The La_Ga defect in GaAl3P4 in P-43m (chemically ordered alloy) was studied in hybrid DFT (HSE06) (remark: this charge state isn't settled), where its distance from the La atom to its nearest neighbour, P (charge 0) equals 2.75 Å and its displacement of the La atom from the lattice site (charge 0) equals 0.10 Å.